Calculations on the reaction H2O → OH* + H* (dissociative adsorption) on single sheet of h-BN (1.35 nm² cell) with RPBE//r²SCAN+rVV10 (remark: not checked against measurements) yield an adsorption energy before reaction (negative if bound) of 0.03 eV and a reaction energy (from the separated reactants to the product) of 1.43 eV.

With HISS, we obtain for an Al vacancy near the pseudomorphic Al0.25Ga0.75N/GaN(0001) interface (6.1 Å into the Al0.25Ga0.75N from interface 2, the N face, (000-1), of GaN against Al0.25Ga0.75N, at a site bonded to 4 N) (remark: one site in one model; the defect moves or rebonds away from this site; the same calculation in HSE06 missed its lab check) a transition level above valence band of GaN (+4/+3) of 0.38 eV and a transition level above valence band of GaN (+3/0) of 1.08 eV.

With PBE0-D3(BJ)/SMD//B3LYP-D4, we obtain for the aqueous cleavage of the Si-O bond of Si(OH)3-OSi(NH2)3 (a cluster model of silicon oxynitride) by water (3 further explicit waters, in pure water, associative path) (remark: this method missed its lab check; the change with temperature is unreliable) a log10 of the Eyring rate per bond in s⁻¹ (80 °C, in pure water) of 1.2 and a log10 of the Eyring rate per bond in s⁻¹ (160 °C, in pure water) of 1.5.

Calculations on a Cl atom (bonded to Cl, and to Si of the surface) of intact adsorbed Cl2 on bare β-Si3N4(0001) (coverage 0.67 per nm²) with PBEsol ΔSCF on r²SCAN+rVV10 geometries (remark: not checked against measurements; the surface is metastable, as it has a lower form; at best metastable, as a reacted form is lower; less sure, as electrons probably drifted into a level that the hole pulls down) yield a core-level Cl 2p3/2 binding-energy shift (relative to Cl bonded to Cl in gaseous Cl2) of -1.36 eV.

With HSE06, we obtain for a Hf–N defect pair (Hf_Zr–N_O) in monoclinic ZrO2 (charge +2, spin 1/2, on the O site with 3 Zr at a mean 2.09 Å, about C1 symmetry, nucleus: O with 1 N at 1.38 Å and 3 Zr at 2.29 to 2.31 Å, 1.38 Å from the atom with the most spin) an isotropic ¹⁷O hyperfine coupling a of -13.4 MHz, an axial ¹⁷O hyperfine coupling b (A∥ = a + 2b) of -23.3 MHz, a quadrupole coupling eQVzz/h of ¹⁷O of -11.5 MHz, a field-gradient asymmetry η of 0.48, a net spin on the atom (in its Voronoi cell) of 0.126 electrons and a net s spin on the atom (in its PAW sphere) of 0.002 electrons.

Calculations on a Ni dopant on a Ga site in ordered Ga0.5Al0.5Sb in P-4m2 (an ordered alloy, in the growth that favours it most, with chemical potentials relative to the elements of -0.86 eV for Ni and -0.41 eV for Ga) with r²SCAN+rVV10 with HSE06 band edges (remark: the defect may not keep this charge in a larger cell; not checked against measurements) yield a formation energy with Fermi level at valence band top (charge +1) of 2.42 eV and a formation energy with Fermi level at valence band top (charge -3) of 5.13 eV.

Calculations on a B–Ca defect pair (B_Al–Ca_Al) in wurtzite AlN in P63mc (in its lowest form at each charge) with HSE06 (remark: not checked against measurements) yield a change in formation energy at a hydrostatic volume change of -1.5% (charge -1, Fermi level at the valence band top) of 122 meV, a change in formation energy at a hydrostatic volume change of +1.5% (charge -1, Fermi level at the valence band top) of -130 meV, a change in formation energy at +2% biaxial strain in the (001) plane (charge -1, Fermi level at the valence band top) of -711 meV, a change in formation energy at -1% strain under uniaxial stress along [100] in the most favourable orientation (charge -1, Fermi level at the valence band top) of 21 meV and a change in formation energy at +1% strain under uniaxial stress along [100] in the most favourable orientation (charge -1, Fermi level at the valence band top) of -174 meV.

With PBEsol on r²SCAN geometries, we obtain for dissolved Rh in Ni2Si in Pnma (rich limits set by the pure elements or spontaneous vacancies, ignoring other compounds) (remark: not checked against measurements) an equilibrium activation energy of diffusion as an interstitial, from its most stable site (Ni-rich) of 4.74 eV and an equilibrium activation energy of diffusion as an interstitial, from its most stable site (Si-rich) of 5.68 eV.

Calculations on the reaction Mo(NH2)Cp2* + H* → Mo(NH2)(Cp)* + CpH* on Mo/N-terminated β-Mo2N(001) with harmonic transition-state theory on RPBE//rev-vdW-DF2 (remark: an adsorbate's ring lies on the surface, and has nearly left its metal; only an estimate, as no saddle converged) yield a log10 of the forward rate constant in s⁻¹ (200 °C, per site at unit coverages) of -6.1, a log10 of the forward rate constant in s⁻¹ (300 °C, per site at unit coverages) of -2.8 and a log10 of the forward rate constant in s⁻¹ (400 °C, per site at unit coverages) of -0.4.

With HSE06, we obtain for a La dopant on a Hf site in ordered Hf0.5Zr0.5O2 in Pc (net spin 1 μB at charge 0 and 0 μB at charge -1) (remark: the same atoms are lower as another defect; such energies were too low in their lab check) a vertical emission energy if radiative (electron capture at charge 0) of 3.43 eV.

Calculations on a P dopant on an O site in beta-Ga2O3 in C2/m (on the O site with 4 Ga neighbours at a mean 2.01 Å, net spin 0 μB at charge +5 and 1 μB at charge +4) with r2SCAN (remark: it has rearranged away from the named sites; the same atoms are lower as another defect; one charge is never the lowest (negative U); an unsure charge correction; from an extrapolated curve; such barriers missed their lab check, and real ones can be far lower) yield a classical capture barrier from the configuration-coordinate curves (electron capture at charge +5) of 0.06 eV and a Marcus capture barrier (electron capture at charge +5) of 0.07 eV.

Calculations on the O-site F dopant in amorphous InGaZnO (In/Ga/Zn = 1/2/1) (at an O site originally bonded to Zn at 1.87 Å, Zn at 1.91 Å, In at 1.99 Å) with r2SCAN (remark: a learned potential made the glass; not checked against measurements; one site in one model) yield a Fermi level, counted upwards from the conduction band minimum, at which the ion takes two electrons and parts into a neutral O vacancy and a distant ion (charge +1) of 0.33 eV.

With r2SCAN, we obtain for an O atom (bonded to 3 In and 1 Ga; 3.10 Å from the defect) at an O vacancy with one H 3.0 Å away (charge +1; as H on metal; the missing O was bonded to 2 In and 2 Ga; the metals nearest to the vacant site are In at 2.2 Å, Ga at 2.4 Å, Ga at 2.4 Å, In at 2.8 Å and Ga at 3.4 Å) in amorphous oxide of In and Ga in the atomic ratio 1:1 (remark: such values missed their lab check; a learned potential made the glass) a quadrupole coupling C_Q of ¹⁷O of -2.93 MHz and a field-gradient asymmetry η of 0.77.

With rev-vdW-DF2, we obtain for I adsorbed as a single atom on Rh(111) carrying 2.5 CH3C(NCH3)2 fragments/nm² (1.57 nm² cell, Me-amd: N,N'-dimethylacetamidinate) a net Bader charge on the adsorbate of -0.16 e, a work function change on adsorption of 0.04 eV and a highest harmonic wavenumber of the adsorbate of 110 cm-1.

With rev-vdW-DF2, we obtain for SiH4 on Si-terminated tetragonal MoSi2(112) with 4.0 PF3 nm⁻² preadsorbed (1.24 nm² cell) (remark: the surface itself rearranges; the layer rearranges into a lower form than its reference; an adsorbed state may be short-lived; the layer has a lower arrangement that the search missed; the search may have missed a lower arrangement of the layer) a net Bader charge on the adsorbate of 0.07 e, a work function change on adsorption of -0.35 eV and a highest harmonic wavenumber of the adsorbate of 2211 cm-1.

With r2SCAN, we obtain for an additional C atom in a-Ru37Ta37N26 (mean over cells) (remark: not checked against measurements; an unconverged hop may be higher; a cell of the glass isn't fully settled; the settled glass's own saddles weren't calculated, which makes the barrier unsure; a learned potential made the glass) a zero-point correction to the activation energy of diffusion of -0.02 eV.